Ga on Zr's site next to Si on Zr's site in monoclinic ZrO2 [P21/c] (charge 0, spin 1/2, about C1 symmetry, nucleus: Zr with 7 O at 2.04 to 2.36 Å, 2.16 Å from the atom with the most spin) was studied in HSE06 hybrid DFT (remark: a lower, rearranged state exists; the isotropic part is numerically unsure by about 3 MHz; the isotropic part lacks core polarization), where its principal ⁹¹Zr hyperfine value (smallest in size) equals 7.28 MHz, its principal ⁹¹Zr hyperfine value (middle in size) equals 8.34 MHz and its principal ⁹¹Zr hyperfine value (largest in size) equals 9.04 MHz.
Au on Hf's site in HfZrO4 [Pc] (polar orthorhombic phase, Hf and Zr in alternate (001) planes, charge 0, spin 1/2, about C1 symmetry, nucleus: Zr with 7 O at 2.02 to 2.26 Å, 2.13 Å from the atom with the most spin) was studied in HSE06 hybrid DFT (remark: hardly checked against measurements for such a metal; the isotropic part is numerically unsure by about 3 MHz; the isotropic part lacks core polarization), where its principal ⁹¹Zr hyperfine value (smallest in size) equals 6.74 MHz, its principal ⁹¹Zr hyperfine value (middle in size) equals 7.12 MHz and its principal ⁹¹Zr hyperfine value (largest in size) equals 7.59 MHz.